crystal & space group & theory & remark & total energy with respect to the P63/mmc structure [meV per atom] \\
\hline
D022-Ni3Ti & - & LDA & doubtful: it includes the strain energy of another functional's geometry & 67.61 \\
CrN & P6_3mc & LDA & doubtful: it includes the strain energy of another functional's geometry & 18.80 \\
InNi2 & Fd-3m & LDA & doubtful: it includes the strain energy of another functional's geometry & -7.58 \\
InPd2Sr & Pmma & SevenNet-l3i5 (machine-learned potential) & doubtful: it relaxed to a cell whose proportions differ from the given one's by over 8% & 47.35 \\
GaSc3 & Immm & TPSS & doubtful: it includes the strain energy of another functional's geometry & -11.27 \\
Mg2ZnAl & Amm2 & HSEsol & doubtful: it includes the strain energy of another functional's geometry & -67.88 \\
rutile TiO2 & P4_2/mnm & GGA-PBEsol & - & -104.1 \\
CaHgGe & P63mc & vdW-DF-C09 & doubtful: it includes the strain energy of another functional's geometry & -54.19 \\